Calculated properties

We ran ωB97M-V//ωB97X-D3(BJ) on the gas-phase dissociative electron attachment e⁻ + AlH(NEtMe) → AlH + NEtMe⁻ (remark: not checked against measurements) and found that its thermochemical threshold energy at 0 K is 1.69 eV.
We ran r²SCAN on a (32-53) twin boundary in hcp zirconium (remark: not checked against measurements; r2SCAN puts another bulk phase lower; a lower structure may exist; may depend on the cell's size) and found that its work of separation to the crystal's plain, relaxed faces is 3.04 J/m².
When interstitial oxygen in amorphous indium gallium zinc oxide (In:Ga:Zn = 1:1:4) (at a site where it rests at charge 0 as a peroxide ion, with O bonded to Zn at 2.00 Å, In at 2.23 Å, and O bonded to Zn at 1.97 Å, Zn at 1.98 Å, Fermi level at the conduction band minimum, against ½O2) is calculated with DD-PBE0 (remark: a learned potential made the glass; not checked against measurements, and a related check on crystals missed; one site in one model; includes a lasting rearrangement of the glass), the formation energy (charge -2) is -2.07 eV.
When gaseous WH2Cl3 (name: trichlorodihydridotungsten) is calculated with binary-encounter-Bethe (BEB) theory on Hartree-Fock orbitals with an ωB97M-V threshold (remark: not checked against measurements; Hartree-Fock's electronic state may differ from DFT's; a structure keeps a stray imaginary mode), the total electron-impact ionization cross section at 10 eV is 0.118 Å², the total electron-impact ionization cross section at 12 eV is 0.355 Å², the total electron-impact ionization cross section at 15 eV is 1.42 Å², the total electron-impact ionization cross section at 20 eV is 5.00 Å², the total electron-impact ionization cross section at 30 eV is 9.69 Å² and the total electron-impact ionization cross section at 50 eV is 13.4 Å².
When the removal of one surface atom as HfF4(g) on restructured a-HfO2 with F after adsorption of 1.7 HF molecules per nm² (1.20 nm² cell) is calculated with RPBE//r²SCAN+rVV10 (remark: not checked against measurements; a rebuilt layer, which a real surface needn't reach; an upper bound; one patch of a glass that a learned potential made), the removal energy (at the easiest site found, with any ligands taken from the surface) is 1.56 eV.
We ran harmonic transition-state theory on r²SCAN+rVV10//rev-vdW-DF2 on SiCl3N(CH3)2* → SiCl2N(CH3)2* + Cl* on Ru/Si-terminated RuSi(110) with the CsCl structure (remark: the same calculation in rev-vdW-DF2 missed its lab check on barriers) and found that its log10 of the forward rate constant in s⁻¹ (200 °C) is 1.7, its log10 of the forward rate constant in s⁻¹ (300 °C) is 3.5, its log10 of the forward rate constant in s⁻¹ (400 °C) is 4.8, its log10 of the backward rate constant in s⁻¹ (300 °C, per site at unit coverages) is -2.2 and its log10 of the reaction probability per collision from the gas (300 °C) is -6.4.
We ran LAK on r²SCAN geometries on an In atom (bonded to 5 O; 3.52 Å from the defect) at an O vacancy holding two H (charge +2; as one H on metal and a hydroxyl; the missing O was bonded to 2 Ga and 1 Zn; nearest metals Ga at 1.8 Å, Zn at 2.0 Å, Ga at 2.7 Å, Zn at 3.1 Å and Zn at 3.6 Å) in low-density amorphous InGaZnO4 (5.24 g/cm³) (remark: such values missed their lab check, which had only other elements; a learned potential made the glass) and found that its quadrupole coupling C_Q of ¹¹⁵In is 160 MHz.
We ran optB88-vdW//rev-vdW-DF2 on Ti(HI)(NH)I adsorbed on N/Ti-terminated TiN(100) (remark: the same calculation in rev-vdW-DF2 missed its lab check) and found that its formation energy (against Ti(s), HI(g), NH3(g) and H2(g)) is -3.42 eV.
When VO(OiPr)3 adsorbed on bare Cu(111) (coverage 0.67 per nm², intact) is calculated with r²SCAN+rVV10, the deformation energy of the surface is 0.11 eV, the deformation energy of the adsorbate is 0.07 eV, the interaction energy of the deformed adsorbate and surface is -1.97 eV and the nonlocal dispersion term of the adsorption energy is -1.02 eV.
We ran PBE0-D3(BJ)//ωB97X-D3(BJ) on the reaction CrO2Cl(NH2)(g) + e⁻ → CrO2Cl⁻(g) + NH2⁺(g) + e⁻ (remark: not checked against measurements; the double hybrid and the other functionals disagree) and found that its thermochemical threshold energy at 0 K is 10.38 eV.
We ran r²SCAN+rVV10 on the reaction MoCl5 → MoCl4* + Cl* on hydroxylated m-ZrO2(-111) with 4.5 × 10¹⁴ bridging OH/cm² (1.33 nm² cell) (remark: this method missed its lab check on barriers; an unconfirmed saddle; other bonds change too; the saddle may be that of another motion) and found that its transition-state energy (relative to the separated reactants) is -2.94 eV.
We ran ωB97M-V/SMD//B3LYP-D4 on SiH(GeH3)2-H + OH⁻ (aqueous Si-H cleavage, SiGe cluster model) (3 further explicit waters, etchant at 1 mol/L, associative path) (remark: this method missed its lab check) and found that its Gibbs energy barrier at 25 °C (largest rise from the reactants or any minimum reached first) is 71.3 kJ/mol, its log10 of the Eyring rate per bond in s⁻¹ (25 °C, 1 mol/L of etchant) is 0.3 and its log10 of the second-order Eyring rate constant per bond in L mol⁻¹ s⁻¹ (25 °C, dilute limit) is 0.3.
When Si–Si bond scission by OH⁻ in water for the silicon model cluster SiH(OH)2–SiH3 (3 further explicit waters, etchant at 1 mol/L, associative path) is calculated with ωB97M-V/SMD//B3LYP-D4 (remark: this method missed its lab check), the Gibbs energy of the reactant complex relative to the separated reactants (25 °C) is -9.9 kJ/mol, the Gibbs energy of the first transition state relative to the separated reactants (Si-O forms and H transfer, 25 °C) is 28.4 kJ/mol, the Gibbs energy of the first intermediate relative to the separated reactants (adduct, 25 °C) is 3.2 kJ/mol, the Gibbs energy of the second transition state relative to the separated reactants (Si-Si breaks, 25 °C) is 11.3 kJ/mol, the Gibbs energy of the second intermediate relative to the separated reactants (with the bond broken and a new group on the center, 25 °C) is -28.9 kJ/mol and the Gibbs energy of the third transition state relative to the separated reactants (H transfer, 25 °C) is -22.2 kJ/mol.
When a Zn atom (bonded to 4 O at 1.97 to 2.05 Å; 6.0 Å into the amorphous InGaZnO4 from the interface) in a stack of a-SiO2-coated a-InGaZnO4 is calculated with r²SCAN ΔSCF on HSE06 geometries (remark: atoms' shifts narrowly missed their lab check; one small model of the interface), the core-level Zn 2p binding-energy shift (relative to the mean line inside the amorphous InGaZnO4) is -0.18 eV.
We ran r²SCAN-D4//ωB97X-D3(BJ) on gaseous AlMe(AsH3) (name: (arsine)(methyl)aluminium) (remark: not checked against measurements; more diffuse functions might bind the anion more; the ion is at best metastable) and found that its adiabatic electron affinity is 0.44 eV and its anion vertical detachment energy is 0.56 eV.
When the gas-phase dissociative ionization e⁻ + Ga(NMe2)2 → Ga(NMe2)⁺ + NMe2 + 2 e⁻ is calculated with B2GP-PLYP-D3(BJ)//ωB97X-D3(BJ) (remark: not checked against measurements), the thermochemical threshold energy at 0 K is 8.50 eV.
When polar o-ZrO2 with 6.25% of the cations replaced by Ge ((001) film at -2% biaxial strain, one quasi-random Zr30Ge2O64 cell, uniform polarization reversal with the polar and spacer layers swapping roles) is calculated with r²SCAN+rVV10 (remark: not checked against measurements), the switching barrier is 21.5 meV per formula unit, the energy of the reversed state relative to the start, with the dopants left in place is 0.0 meV per formula unit and the spontaneous polarization (half the charge switched along c) is 51.0 μC/cm².
When the decomposition of surface-bound CH2C to surface-bound CHC and hydrogen adatom on Ru(0001) is calculated with harmonic transition-state theory on rev-vdW-DF2 (remark: this method missed its lab check on barriers), the log10 of the forward rate constant in s⁻¹ (200 °C) is 6.2, the log10 of the forward rate constant in s⁻¹ (300 °C) is 7.5, the log10 of the forward rate constant in s⁻¹ (400 °C) is 8.4 and the log10 of the backward rate constant in s⁻¹ (300 °C, per site at unit coverages) is 5.4.
When S/Mo(110) with 7.2 S atoms nm⁻² adsorbed on the originally clean surface (0.84 nm² cell) is calculated with r²SCAN+rVV10 (remark: from a provisional projection), the mean S-Mo ICOHP (added S bonded to 3 Mo) is -3.21 eV and the mean S-Mo bond order ICOBI (added S bonded to 3 Mo) is 0.55.
We ran LAK on r²SCAN geometries on the 4H polytype of SiC (P6₃mc) with antimony substituted for 6.25% of its silicon atoms (3.0×10²¹ dopants per cm³) (periodic array of neutral dopants, site beside 4 C (quasi-cubic), at the undoped r2SCAN lattice, site symmetry 3m, no spin-orbit coupling) (remark: not checked against measurements; another form is close in energy, and other methods may prefer it) and found that its Fermi level above the conduction band edge (undoped host with as many electrons in rigid bands) is 0.533 eV and its density of states at the Fermi level (undoped host with as many electrons in rigid bands) is 1.1e+22 per eV per cm³.
When RhCl(PF3)2* + H* → Rh(PF3)2* + HCl* on Si-terminated RhSi(011) (MnP-type, b < a < c) is calculated with rev-vdW-DF2 (remark: this method missed its lab check), the activation barrier from the separately adsorbed reactants is 1.31 eV.
We ran r²SCAN+rVV10 on single Zn atom on freestanding pristine monolayer 1H-WS2 (where it lands) (remark: this method missed its lab check) and found that its distance from the sheet's mid-plane is 4.42 Å.
We ran RPBE on a dangling bond on a Si atom with two Si-Ge bonds and one Si-O bond near the interface of a HfO2/SiO2 gate stack on Si0.75Ge0.25(001) pseudomorphically strained to Si (0.4 Å into the Si0.75Ge0.25 from interface 4, the lower (001) face of Si0.75Ge0.25 against SiO2, total charge 0, reaction: among the atoms of Si-Cl + H2O, a step that breaks Si-Cl and forms Si-O, Hf-Cl and Cl-H) (remark: one path at one site in one model; the reactants have a lower arrangement; not checked against measurements) and found that its reaction energy (final less initial state) is -1.02 eV.
We ran rev-vdW-DF2 on C2H6 adsorbed on Al-terminated θ-CuAl2(001) and found that its zero-point energy change on adsorption is 0.01 eV, its net Bader charge on the adsorbate is -0.05 e, its work function change on adsorption (one adsorbate per 1.46 nm²) is -0.06 eV and its highest harmonic wavenumber of the adsorbate is 3008 cm-1.